amorphous In-Ga-Zn oxide (In:Ga:Zn = 1:4:1), O atom (bonded to 2 Ga and 1 Zn; 3.84 Å from the defect) at interstitial H (charge +1; as a hydroxyl; nearest metals Ga at 2.5 Å, Zn at 2.5 Å, In at 3.0 Å, Ga at 3.4 Å and In at 3.4 Å); r²SCAN (remark: not checked against measurements; a learned potential made the glass; without the cell's charged background, about 0.2 eV higher per unit of positive charge; with the core hole its sign may differ); initial-state ΔBE(O 1s) vs. the O mean in the defect-free film: 0.01 eV; initial-state O 1s core-level binding energy shift relative to the same atom in the defect-free structure: -0.01 eV
amorphous In-Ga oxide (In:Ga = 1:2), O atom (bonded to 1 In and 2 Ga; 2.88 Å from the defect) at interstitial H (charge -1; as H on metal; nearest metals Ga at 1.5 Å, In at 3.0 Å, In at 3.0 Å, Ga at 3.1 Å and Ga at 3.2 Å); r²SCAN (remark: not checked against measurements; a learned potential made the glass; usually not the lowest form at this charge; without the cell's charged background, about 0.2 eV higher per unit of positive charge; with the core hole its sign may differ); initial-state ΔBE(O 1s) vs. the O mean in the defect-free film: 0.52 eV; initial-state O 1s core-level binding energy shift relative to the same atom in the defect-free structure: 0.11 eV
amorphous 3:1:2 indium-gallium-zinc oxide, O atom (bonded to 3 In and 1 Zn; 3.29 Å from the defect) at interstitial H (charge +1; as a hydroxyl; nearest metals Zn at 2.4 Å, In at 2.7 Å, In at 2.7 Å, In at 2.7 Å and Ga at 3.4 Å); r²SCAN (remark: not checked against measurements; a learned potential made the glass; without the cell's charged background, about 0.2 eV higher per unit of positive charge; with the core hole its sign may differ); initial-state ΔBE(O 1s) vs. the O mean in the defect-free film: 0.36 eV; initial-state O 1s core-level binding energy shift relative to the same atom in the defect-free structure: 0.24 eV
low-density amorphous InGaZnO4 (4.75 g/cm³), O atom (bonded to 1 In and 2 Ga; 3.96 Å from the defect) at an O vacancy (charge +2; the missing O was bonded to 1 In, 1 Ga and 1 Zn; nearest metals Zn at 2.0 Å, In at 2.3 Å, Ga at 2.9 Å, Zn at 3.2 Å and Ga at 3.3 Å); r²SCAN (remark: not checked against measurements; a learned potential made the glass; without the cell's charged background, about 0.2 eV higher per unit of positive charge; with the core hole its sign may differ); initial-state ΔBE(O 1s) vs. the O mean in the defect-free film: 0.24 eV; initial-state O 1s core-level binding energy shift relative to the same atom in the defect-free structure: -0.04 eV
amorphous 4:1:1 indium-gallium-zinc oxide, O atom (neighbours In at 2.09 Å (which has 5 O), In at 2.18 Å (5 O), In at 2.27 Å (5 O), In at 2.41 Å (5 O); 2.61 Å from the defect) at an O vacancy (charge 0; the missing O was bonded to 2 In and 1 Ga; nearest metals In at 1.6 Å, In at 1.8 Å, Ga at 2.8 Å, In at 3.2 Å and In at 3.9 Å); r²SCAN (remark: not checked against measurements; a learned potential made the glass; includes a lasting rearrangement of the glass; with the core hole its sign may differ); initial-state ΔBE(O 1s) vs. the O mean in the defect-free film: 0.47 eV; initial-state O 1s core-level binding energy shift relative to the same atom in the defect-free structure: 0.60 eV
a-Ga2O3, O atom (bonded to 3 Ga; 3.43 Å from the defect) at interstitial H (charge -1; as H on metal; nearest metals Ga at 1.6 Å, Ga at 1.7 Å, Ga at 2.5 Å, Ga at 2.6 Å and Ga at 3.2 Å); r²SCAN (remark: not checked against measurements; a learned potential made the glass; usually not the lowest form at this charge; without the cell's charged background, about 0.2 eV higher per unit of positive charge; with the core hole its sign may differ); initial-state ΔBE(O 1s) vs. the O mean in the defect-free film: -0.07 eV; initial-state O 1s core-level binding energy shift relative to the same atom in the defect-free structure: -0.20 eV
amorphous In-Ga-Zn oxide (In:Ga:Zn = 1:1:4), O atom (bonded to 4 Zn; 3.61 Å from the defect) (the lower in shift of 2 such) at interstitial H (charge +1; as a hydroxyl; nearest metals Zn at 2.3 Å, Zn at 2.4 Å, Zn at 2.4 Å, Zn at 2.6 Å and Zn at 2.7 Å); r²SCAN (remark: not checked against measurements; a learned potential made the glass; includes a lasting rearrangement of the glass; without the cell's charged background, about 0.2 eV higher per unit of positive charge; with the core hole its sign may differ); initial-state ΔBE(O 1s) vs. the O mean in the defect-free film: -0.33 eV; initial-state O 1s core-level binding energy shift relative to the same atom in the defect-free structure: -0.12 eV
amorphous 2:2:1 indium-gallium-zinc oxide, O atom (of a hydroxyl; neighbours Zn at 2.09 Å (which has 4 O), In at 2.16 Å (6 O), Zn at 2.18 Å (6 O); H at 0.977 Å; 0.98 Å from the defect) at interstitial H (charge +1; as a hydroxyl; nearest metals Zn at 2.4 Å, Zn at 2.6 Å, In at 2.7 Å, In at 2.7 Å and In at 2.8 Å); r²SCAN (remark: not checked against measurements; a learned potential made the glass; without the cell's charged background, about 0.2 eV higher per unit of positive charge; with the core hole its sign may differ); initial-state ΔBE(O 1s) vs. the O mean in the defect-free film: 1.03 eV; initial-state O 1s core-level binding energy shift relative to the same atom in the defect-free structure: 1.75 eV
amorphous 5:1:3 indium-gallium-zinc oxide, O atom (bonded to 1 In and 3 Zn; 3.67 Å from the defect) at an O vacancy (charge 0; the missing O was bonded to 2 In, 1 Ga and 1 Zn; nearest metals Ga at 1.8 Å, In at 2.1 Å, In at 2.1 Å, Zn at 2.5 Å and Ga at 3.5 Å); r²SCAN (remark: not checked against measurements; a learned potential made the glass; with the core hole its sign may differ); initial-state ΔBE(O 1s) vs. the O mean in the defect-free film: 0.26 eV; initial-state O 1s core-level binding energy shift relative to the same atom in the defect-free structure: 0.16 eV
a-GaZnO (Ga:Zn = 1:5), O atom (bonded to 1 Ga and 3 Zn; 3.87 Å from the defect) at interstitial H (charge -1; as a hydroxyl; nearest metals Zn at 2.4 Å, Zn at 2.4 Å, Zn at 2.4 Å, Ga at 2.9 Å and Zn at 2.9 Å); r²SCAN (remark: not checked against measurements; a learned potential made the glass; metals trap two of the electrons, and in HSE06 such forms are almost never as stable as charge +1; without the cell's charged background, about 0.2 eV higher per unit of positive charge; with the core hole its sign may differ); initial-state ΔBE(O 1s) vs. the O mean in the defect-free film: 0.53 eV; initial-state O 1s core-level binding energy shift relative to the same atom in the defect-free structure: 0.05 eV
amorphous 1:1:2 indium-gallium-zinc oxide, O atom (bonded to 2 Ga and 1 Zn; 3.90 Å from the defect) at interstitial H (charge +1; as a hydroxyl; nearest metals Ga at 2.3 Å, Zn at 2.4 Å, Zn at 2.5 Å, Zn at 2.6 Å and In at 3.1 Å); r²SCAN (remark: not checked against measurements; a learned potential made the glass; without the cell's charged background, about 0.2 eV higher per unit of positive charge; with the core hole its sign may differ); initial-state ΔBE(O 1s) vs. the O mean in the defect-free film: -0.09 eV; initial-state O 1s core-level binding energy shift relative to the same atom in the defect-free structure: 0.15 eV
amorphous In-Zn oxide (In:Zn = 5:1), O atom (bonded to 3 In; 2.72 Å from the defect) at an O vacancy (charge +2; the missing O was bonded to 3 In and 1 Zn; nearest metals Zn at 2.5 Å, In at 2.6 Å, In at 2.7 Å, In at 2.7 Å and In at 3.0 Å); r²SCAN (remark: not checked against measurements; a learned potential made the glass; without the cell's charged background, about 0.2 eV higher per unit of positive charge; with the core hole its sign may differ); initial-state ΔBE(O 1s) vs. the O mean in the defect-free film: 0.34 eV; initial-state O 1s core-level binding energy shift relative to the same atom in the defect-free structure: 0.41 eV
amorphous 1:2:1 indium-gallium-zinc oxide, O atom (bonded to 2 In and 2 Zn; 3.56 Å from the defect) at an O vacancy holding one H (charge -1; as H on metal; the missing O was bonded to 3 Ga; nearest metals In at 1.6 Å, Zn at 1.7 Å, In at 2.6 Å, Ga at 2.7 Å and Zn at 3.9 Å); r²SCAN (remark: not checked against measurements; a learned potential made the glass; metals trap two of the electrons, and in HSE06 such forms are almost never as stable as charge +1; without the cell's charged background, about 0.2 eV higher per unit of positive charge; with the core hole its sign may differ); initial-state ΔBE(O 1s) vs. the O mean in the defect-free film: -0.11 eV; initial-state O 1s core-level binding energy shift relative to the same atom in the defect-free structure: -0.15 eV
amorphous In-Zn oxide (In:Zn = 1:2), O atom (neighbours In at 2.06 Å (which has 5 O), In at 2.08 Å (4 O), In at 2.09 Å (5 O)), defect-free, quenched sample 2; r²SCAN (remark: not checked against measurements; a learned potential made the glass); initial-state ΔBE(O 1s) vs. the O mean in the defect-free film: 0.17 eV
amorphous 5:1:6 indium-gallium-zinc oxide, O atom (neighbours Ga at 1.87 Å (which has 4 O), Zn at 2.01 Å (4 O), In at 2.09 Å (5 O); 2.37 Å from the defect) at an O vacancy (charge +2; the missing O was bonded to 2 In and 1 Zn; nearest metals Zn at 2.1 Å, In at 2.4 Å, In at 2.4 Å, Zn at 3.0 Å and In at 3.3 Å); r²SCAN (remark: not checked against measurements; a learned potential made the glass; includes a lasting rearrangement of the glass; without the cell's charged background, about 0.2 eV higher per unit of positive charge; with the core hole its sign may differ); initial-state ΔBE(O 1s) vs. the O mean in the defect-free film: 0.45 eV; initial-state O 1s core-level binding energy shift relative to the same atom in the defect-free structure: 0.62 eV
amorphous In-Ga-Zn oxide (In:Ga:Zn = 2:1:1), O atom (bonded to 3 In; 3.07 Å from the defect) at an O vacancy holding two H (charge 0; as two H on metals; the missing O was bonded to 4 In; nearest metals In at 1.9 Å, In at 2.4 Å, In at 2.6 Å, In at 3.5 Å and In at 3.6 Å); r²SCAN (remark: not checked against measurements; a learned potential made the glass; includes a lasting rearrangement of the glass; with the core hole its sign may differ); initial-state ΔBE(O 1s) vs. the O mean in the defect-free film: -0.38 eV; initial-state O 1s core-level binding energy shift relative to the same atom in the defect-free structure: -0.01 eV